Calculated properties

Compound & Space group & Functional & Result \\
\hline
Rb7Ni2F11 & I4/mmm & r2SCAN+U & net moment 0.00 μB per atom \\
K2ScInSe4 & P2/m & r2SCAN+rVV10 & energy of formation -1.45 eV per atom \\